Computed values

hydroxylated monoclinic HfO2(-111) with terminal and bridging OH densities of 2.3 and 2.3 nm⁻² respectively, band of the O-H stretch of OH bonded to two Hf (one mode per cell) at the reacting site after the step O-H* + O-MoO2Cl* → (O)2MoO2* + HCl (earlier: MoO2Cl2 binds at O-H and loses Cl as HCl), slab model with a cell area of 1.3 nm²
functional: r2SCAN+rVV10
remark: such values missed their lab check in r2SCAN+rVV10; other bonds also changed, which the equation doesn't show; the product may have lower forms
band position (harmonic approximation): 3836 cm-1
0→1 transition wavenumber (Morse oscillator estimate): 3649 cm-1
harmonic wavenumber ν̃ of the deuterated analogue (D instead of H): 2793 cm-1

hydroxylated monoclinic ZrO2(001), with 7.5 bridging OH per nm², band of the O-H stretch of OH bonded to two Zr (4 modes per cell), 1.1 nm² cell
functional: rev-vdW-DF2
remark: such values missed their lab check in r2SCAN+rVV10
intensity-weighted average harmonic wavenumber: 3691 cm-1

low-cristobalite SiO2(101) (single-silanol coverage: 4.9 nm⁻²), band of the bend of OH bonded to Si (the highest in wavenumber of 3 such; one mode per cell) at the reacting site before the step Zr-O-H* + HfCl4 → Zr-O-HfCl3* + HCl (earlier: ZrCl4 binds at O-H and loses Cl as HCl, then H2O replaces the grafted group's Cl with OH, releasing HCl (three times)), slab model with a cell area of 1.6 nm²
functional: rev-vdW-DF2
remark: such values missed their lab check in r2SCAN+rVV10
band position (harmonic approximation): 1074 cm-1

bare wurtzite ZnO(10-10), band of the Mo-O stretch of O bonded to Mo and Zn (one mode per cell) at the reacting site after the step MoO2Cl2 → MoO2Cl* + Cl*, 1.3 nm² cell
functional: r2SCAN+rVV10
remark: such values missed their lab check in r2SCAN+rVV10; the product may have lower forms
band position (harmonic approximation): 867 cm-1